Calculated properties

Task: estimate the r2SCAN+rVV10 on rev-vdW-DF2 geometries result for an ordered monolayer of the phosphonic acid C11H25O4P (R-PO(OH)2 → RPO3H* + ½ H2, R = 11-hydroxyundecyl) on bare Co(0001) (4.76 molecules per nm², 1 per cell) (remark: not checked against measurements; uncertain by about 0.2 μB).
Answer: adsorbate-induced shift in the spin moment of the FM slab 0.3 μB per molecule